First-principles data

Ti3C2Ge (space group P63/mmc), Nb_Ti (6-fold site), 1 in 24 by LAK (remark: doubtful: it includes the strain energy of another functional's geometry) -> energy of substitution 0.63 eV
cubic Laves phase W2Hf, Sc_Hf, 1 in 8 by PET-OMat-S (machine-learned potential) -> energy of substitution 0.54 eV
fcc Al, Ga_Al, 1 in 27 by PBE+D4 (remark: doubtful: it includes the strain energy of another functional's geometry) -> energy of substitution 0.09 eV
CuScSTe (space group Pmm2), Ti_Sc, 1 in 8 by LDA (remark: doubtful: it includes the strain energy of another functional's geometry) -> energy of substitution 1.56 eV
Ti3SeS2 (space group P-6m2), Mn_Ti (next to 3 S and 3 Se), 1 in 12 by AM05 (remark: doubtful: it includes the strain energy of another functional's geometry) -> energy of substitution 2.51 eV
Pt6ZrCa (space group P4/mmm), Sc_Zr, 1 in 4 by PBE (remark: doubtful) -> energy of substitution 0.23 eV
V3Bi3N8 (space group Pm), Hf_V (site 3 of 3), 1 in 6 by MACE-MPA-0 (machine-learned potential) -> energy of substitution -1.54 eV
cuprostibite (Cu2Sb), Pb_Sb, 1 in 8 by LDA (remark: doubtful: it includes the strain energy of another functional's geometry) -> energy of substitution 0.35 eV
Co3Fe (space group P4/mmm), Pt_Co (next to 12 Co), 1 in 24 by PBEsol -> energy of substitution -0.04 eV
IrWO5 (space group Amm2), Nb substituting for W, 1 in 4 by PET-OMAD-S (machine-learned potential) -> energy of substitution -1.85 eV
Al5ScN6 (space group R3), S_N (site 4 of 4), 1 in 12 by vdW-DF2 (remark: doubtful: it includes the strain energy of another functional's geometry) -> energy of substitution 3.05 eV
ordered Ge0.2Si0.8C (space group I-4), Sb_Ge, 1 in 4 by optB88-vdW (remark: doubtful: it includes the strain energy of another functional's geometry) -> energy of substitution 3.02 eV